Q: What does r²SCAN give for aluminium orthovanadate (AlVO₄) (space group Cmcm)?
A: The heat of formation is -2.88 eV/atom.

Task: estimate the PET-OMAD-S (machine-learned potential) result for trinickel silicide (Ni₃Si) (space group Pm3̄m) (+2% uniaxial deformation along [110], cell otherwise fixed).
Answer: E_strained − E_unstrained 5.037 meV per atom and applied uniaxial stress (σ > 0 for tension) 7.351 GPa

Task: estimate the vdW-DF-cx result for TiWSe2Te2 (space group P-6m2).
Answer: density of states within about 0.2 eV of the Fermi energy 0.398 states/eV per atom

Task: estimate the HISS result for Pt2CuZn (space group P4/mmm).
Answer: elastic stiffness constant C13 172.8 GPa, elastic stiffness constant C33 214.0 GPa, elastic stiffness constant C44 95.35 GPa, ν (Hill average) 0.342, longitudinal acoustic velocity (polycrystalline average) 4.304 km s⁻¹ and transverse sound velocity vt of the polycrystalline aggregate 2.108 km s⁻¹

Task: estimate the LDA result for 2H-tungsten(IV) sulfide (space group P6₃/mmc).
Answer: computed bandgap 0.82 eV
In the lab, it shows a band gap of 1.35 eV (2H, single crystal, 300 K, indirect, optical absorption).

Task: estimate the PBEsol result for ordered HgSe₀.₂₅Te₀.₇₅ (space group R3m).
Answer: computed bandgap 0.00 eV

Q: What does HSE06 give for Al₄NiRhRu₂ (space group Pmm2)?
A: The heat of formation is -1.02 eV/atom.

Q: What does PET-OMAD-S (machine-learned potential) give for Mg6SnO8 (space group Fm-3m)?
A: The lowest q = 0 optical phonon frequency ν_opt (minus sign if imaginary) is 178.7 cm⁻¹, the mean κ_lat (T = 300 K) is 11.10 W/m·K and the orientation-averaged phonon thermal conductivity at 300 K for isotopically pure material is 11.41 W/m·K.

Task: estimate the MS2 result for SnZnCa (space group P6₃mc) (pressure: 1.5 GPa).
Answer: density of states within about 0.2 eV of the Fermi energy 0.121 states/eV per atom

Q: What does PBEsol give for InAl2GaBAs5 (space group Cm) (+2% biaxial strain in the (001) plane)?
A: The cell volume per atom is 22.1 Å^3/atom.

Q: What does r²SCAN give for InAl2P2Sb (space group I-4m2)?
A: The computed direct band gap is 1.313 eV.

Task: estimate the r²SCAN result for Zn₂Ti₃Ge (space group P4/mmm).
Answer: net magnetic moment μ 0.20 μB per atom

Q: What does rVV10 give for Mo₂SnS₅Se (space group Cm)?
A: The modulus of rigidity (Hill average) is 23.40 GPa, the isotropic Young's modulus in the Voigt–Reuss–Hill (VRH) scheme is 59.06 GPa, the frequency of the highest optical mode at Γ in the computed cell is 422.8 cm⁻¹ and the ν (Hill average) is 0.262.

Task: estimate the Stillinger-Weber (force field) result for Hg6SSe2Te3 (space group P3m1).
Answer: elastic stiffness constant C44 15.02 GPa, ν (Hill average) 0.348, longitudinal acoustic velocity (polycrystalline average) 2.927 km s⁻¹, transverse sound velocity vt of the polycrystalline aggregate 1.414 km s⁻¹ and elastic-constant Debye temperature TD 151.9 K

Task: estimate the r²SCAN result for hexagonal tungsten silicide (space group P6₂22) (-0.5% uniaxial strain parallel to [11̄00]).
Answer: strain averaged over the two transverse directions 0.096 %

Q: What does r²SCAN give for GaIrTiMg (space group F4̄3m)?
A: The elastic stiffness constant C44 is 117.3 GPa and the ν (Hill average) is 0.327.